Sn_i[0] in vacancy-ordered double perovskite cesium hexachlorostannate(IV) (simulation box of 36 atoms) was studied in PBE, where its largest displacement magnitude among host-lattice atoms equals 0.189 angstrom.

Within PBEsol+D3(BJ), the AlInPSb (11-20) surface (space group R3m) (4.3-Å-thick slab) is found to have a calculated bandgap of 1.7 eV.

Zr3Si3N8 (space group Pm) was studied in LDA (remark: doubtful), where its electron effective mass m* equals 1.07 m_0.

Within BLYP, Nb_Hf in C15 HfZn2 (on 1 of 8 sublattice sites) (remark: doubtful: it includes the strain energy of another functional's geometry) is found to have a substitution energy E_sub of 0.3 eV.

Ba2Nb2O15Sr3Ta2 (space group P3m1) was studied in vdW-DF (remark: doubtful: it includes the strain energy of another functional's geometry), where its excess enthalpy over a mechanical mixture of P-3m1 Ba5Ta2Nb2O15 and P-3m1 Sr5Ta2Nb2O15 equals 5.102 meV per atom.

Within rVV10, v_O[0] (site 5 of 6) in alpha-Bi2O5Se (simulation box of 32 atoms) is found to have a calculated widest DOS gap near the Fermi level EF of 1.564 eV and a calculated energy separation between the highest filled and lowest empty states of 1.564 eV.

The (0001) surface of In (space group P63/mmc) (5.4 Å film) was studied in rSCAN, where its work function φ equals 4.2 eV. In experiments on In (I4/mmm), the work function is 4.2 eV (clean surface in vacuum).

As_S in a sheet of Al4SSeTe2 (on 1 of 4 sublattice sites) was studied in HSE06 (remark: doubtful), where its IP equals 5.6 eV.

Within PBE, ZrSiC2 (space group P63mc) is found to have a C13 of 114.9 GPa, a C33 of 245.5 GPa and a C44 of 21.66 GPa.

The (010) surface of GeSnO4 (space group Cmmm) (6.6 Å film) was studied in SevenNet-l3i5 (machine-learned potential), where its surface energy σ equals 0.8 J m-2.

Within PBE, the CdHgSSe (11-20) surface (space group R3m) (4.3-Å-thick slab) is found to have an average nearest-neighbour interatomic distance of 2.526 angstrom, a height difference between the highest and lowest nuclei in the film of 2.712 angstrom and a minimum nearest-neighbour distance of 2.489 angstrom.

Within HSE06, a 2D sheet of ordered In0.5Ga0.5S (space group P3m1) (2L) (remark: doubtful) is found to have an electron affinity χ of 4.4 eV.